First-principles data

With DFT (LDA), we obtain for NbTa2Na3O9 [P-3m1] (remark: doubtful: it includes the strain energy of another functional's geometry) a NaTaO3–NaNbO3 mixing energy (Pm-3m endmembers as reference) of 0.257 meV per atom.